Computed values

According to r²SCAN+rVV10, YbPd(111)/rhombohedral Al2O3(0001) (remark: this method failed a lab check: work of separation) has a work of separation of 2.98 J/m². At the r²SCAN+rVV10 level, P63/m Si3N4(10-10) on Fm-3m Al(110), which rearranged (remark: this method missed its lab check) shows a static ε_zz of the film (z along the normal) of 7.78. According to r²SCAN+rVV10, Hf2Ge(112)/cubic LaAlO3(110) (remark: this method failed a lab check: work of separation) has a work of separation of 2.31 J/m². At the HSE06+SOC level, the AlxGa1−xSb (x = 0.8125)/InAs1−xSbx (x = 0.1875) interface on a (001) InAs0.8125Sb0.1875 substrate shows a barrier height for electrons going from the first layer to the second layer of -1.379 eV, a barrier height for holes going from the first layer to the second layer of 0.064 eV, a computed E_g(first layer) of 1.423 eV and a computed E_g(second layer) of 0.109 eV.